HSE gives Hf3 O8 Sn1 [Cmmm, no. 65] a calculated least direct gap of 4.62 eV and a calculated band gap with spin-orbit coupling of 4.63 eV.
r²SCAN gives Ge1 Ir3 Si2 [Pnma, no. 62] a net moment of 0.00 μB/atom.
r²SCAN predicts that the (010) Mo2 N5 Ti2 surface [C2/m, no. 12] has a work function of 3.57 eV.
r²SCAN predicts that Al2 Fe1 Re2 Ti1 [C2/m, no. 12] has a density of 10.37 g/cm³, an energy above competing phases of 175 meV/atom, a cohesive energy of 5.49 eV/atom and a states at Fermi level of 0.53 per eV per atom.
r²SCAN predicts that the (301) surface of BiMg2VO6 [Pnma] has an ionization energy of 5.71 eV.
r²SCAN gives the (100) Co1 Ni7 Si8 surface [P-1, no. 2] (without spin polarization) a work function of 4.69 eV.
r²SCAN gives Ag3 Lu3 Sb4 [P6$_3$mc, no. 186] (without spin polarization) an energy of formation of -0.62 eV/atom.
r2SCAN+rVV10 predicts that ThSnSe3 [Cmcm] has a net moment of 0.00 μB/atom.
HSE predicts that Ba1 Cu1 O6 Si2 [Pc, no. 7] (remark: the magnetic order is undecided) has a net moment of 0.00 μB/atom.
r²SCAN predicts that the (131) Gd3 H1 K3 N1 O5 surface [Cm, no. 8] has a surface energy of 0.55 J/m2.
GGA-PBEsol predicts that the (11-20) B1 Ga3 Mo2 Zr3 surface [P6$_3$/mcm, no. 193] has a surface energy of 2.11 J/m2.
HSE predicts that B2AsP [P3m1] has a calculated least direct gap of 3.30 eV and a calculated band gap with spin-orbit coupling of 1.61 eV.
r²SCAN gives KBaNiUO6 [P4/nmm] an energy of formation of -2.58 eV/atom.
r²SCAN gives AcRhSi3 [Cmcm] a density of 7.24 g/cm³, a cohesive energy of 5.35 eV/atom and a states at Fermi level of 0.33 per eV per atom.
r2SCAN+rVV10 gives the (010) surface of TlAt [Cmcm] (remark: about 0.4 eV more on a face of like energy) a semilocal ionisation energy of 4.95 eV and a semilocal electron affinity of 3.17 eV.
r2SCAN+rVV10 predicts that In1 Mo1 Nb1 O7 [P-3, no. 147] has a volume of 14.1 Å³/atom.
r²SCAN gives Ga1 O4 V1 [P-1, no. 2] a mean surface energy of the equilibrium shape of 0.62 J/m², a share of the equilibrium shape on its main form of face of 30 %, a flatness of the equilibrium shape of 1.35, an elongation of the equilibrium shape of 1.12, a sphericity of the equilibrium shape of 0.87 and a formation energy of a 5 nm particle of -2.269 eV per atom.
r²SCAN predicts that Ni9 Pt1 [P4/mmm, no. 123] has a density of 10.79 g/cm³, an energy above competing phases of 49 meV/atom, a cohesive energy of 4.74 eV/atom and a states at Fermi level of 1.25 per eV per atom.
HSE predicts that Ge4 O9 Sr1 [P321, no. 150] has a calculated least direct gap of 5.22 eV, a density of 4.84 g/cm³ and an energy above competing phases of -18 meV/atom.
the study of a defect in DD-RSH-CAM (with r2SCAN's lattice and size correction) predicts that carbon incorporated on the nitrogen sublattice (C$_{N}$) in Ga2 N4 Si1 Zn1 [Pmn2$_1$, no. 31] has a defect's donor level by DD-RSH-CAM, below the conduction-band bottom of 3.61 eV, a defect's acceptor level by DD-RSH-CAM, above the valence-band top of 2.09 eV and a defect's deepest level by DD-RSH-CAM, from the nearer band edge of 2.09 eV.
r²SCAN gives ordered Mg$_{0.5}$Zn$_{0.5}$F$_2$ [Cmcm, no. 63] a net moment of 0.00 μB/atom.
r²SCAN predicts that Sc3Hf4N8 [R-3m] has an energy of formation of -1.93 eV/atom.
a learned potential, on a structure that the potential relaxed and DFT didn't predicts that Hf4N5 [I4/m] has a volume by a learned potential, on a structure that it relaxed and DFT didn't of 12.51 Å³ per atom, a formation energy by a learned potential, on a structure that it relaxed and DFT didn't of -1.776 eV per atom and an energy above rivals by a learned potential, on a structure that it relaxed and DFT didn't of 41 meV per atom.
r2SCANh gives Ca24 O32 Pd1 Sn3 [Pm-3m, no. 221] a calculated band gap of 3.68 eV.